First-principles data

Crystal; Space group; Case; Method; Remark; Result
AgAs₂LiRa; F222; -; hybrid DFT (HSE06); -; density of states within about 0.4 eV of the Fermi level 0.087 states/eV per atom
Ir₉NiTi₂; P4/mmm; -; TM; -; density of states within about 0.4 eV of the Fermi level 0.942 states/eV per atom
Ag₂La₅Zn; I4/mcm; -; DFT (r2SCAN); -; density of states within about 0.4 eV of the Fermi level 1.092 states/eV per atom
AgS₂; Fmmm; Cd_{Ag}, site fraction 1/10; HSE06+D3(BJ); -; density of states within about 0.4 eV of the Fermi level 0.142 states/eV per atom
AlAs₂B₃P₂; P3m1; Se_{P} (site 1 of 2), site fraction 1/8; DFT (PBEsol); -; density of states within about 0.4 eV of the Fermi level 0.230 states/eV per atom
GaNiPt₂; P4/mmm; Zn_{Pt}, site fraction 1/16; DFT (r2SCAN); -; density of states within about 0.4 eV of the Fermi level 0.694 states/eV per atom
ordered HfTa₁.₅Nb₁.₅C₄; C2/m; Zr_{Hf}, site fraction 1/4; hybrid DFT (HSE06); -; density of states within about 0.4 eV of the Fermi level 0.259 states/eV per atom
omega-phase titanium; -; Al_{Ti} (14-fold site), site fraction 1/36; hybrid DFT (HSE06); -; density of states within about 0.4 eV of the Fermi level 0.588 states/eV per atom
α-C₂SiTi₃; -; Li_{Ti} (6-fold site), 5.56% Li-doped; DFT (r2SCAN); -; density of states within about 0.4 eV of the Fermi level 0.299 states/eV per atom
AlB2-type vanadium diboride; -; N_{B}, site fraction 1/16; N12; -; density of states within about 0.4 eV of the Fermi level 0.545 states/eV per atom
S₃SeTaW; Pm; -; r2SCAN+D3(BJ); -; density of states within about 0.4 eV of the Fermi level 0.416 states/eV per atom
BaLaMn₂S₅; P4/mmm; P_{S} (site 2 of 2), site fraction 1/20; DFT (PBEsol); not the ground state; "density of states within about 0.4 eV of the Fermi level 0.373 states/eV per atom; spin polarisation near the Fermi level -3.60 %; net spin moment of the cell 32.9 μB; largest spin moment on one atom 3.622 μB"
MgO₄V₂; I4₁/amd; W_{V}, site fraction 1/8; hybrid DFT (HSE06); -; "density of states within about 0.4 eV of the Fermi level 0.004 states/eV per atom; net spin moment of the cell 3 μB; largest spin moment on one atom 2.229 μB"
Mg₃Ni₂O₆; I4/mmm; -; DFT (PBEsol); -; "density of states within about 0.4 eV of the Fermi level 0.353 states/eV per atom; spin polarisation near the Fermi level 11.86 %; largest spin moment on one atom 0.512 μB"
Heusler GaNi₂V; -; Ti_{V}, site fraction 1/8; hybrid DFT (HSE06); -; density of states within about 0.4 eV of the Fermi level 0.513 states/eV per atom
Co₃Si; Pm3̄m; -; DFT (LDA); -; "density of states within about 0.4 eV of the Fermi level 1.612 states/eV per atom; spin polarisation near the Fermi level -24.27 %; largest spin moment on one atom 0.385 μB"